{"formula": "amorphous InGaZnO4 of low density (5.53 g/cm³)", "case": "Zn atom (bonded to 4 O; 2.80 Å from the defect) at an O vacancy (charge 0; the missing O was bonded to 1 In, 1 Ga and 1 Zn; nearest metals Zn at 1.4 Å, Ga at 1.7 Å, In at 1.9 Å, Zn at 2.8 Å and Zn at 3.4 Å)", "xc": "r2SCAN", "remark": "not checked against measurements; a learned potential made the glass; with the core hole its sign may differ", "initial-state Zn 1s core-level binding energy shift relative to the Zn average in the defect-free film [eV]": 0.11, "initial-state ΔBE(Zn 1s) vs. the same atom without the defect [eV]": 0.10}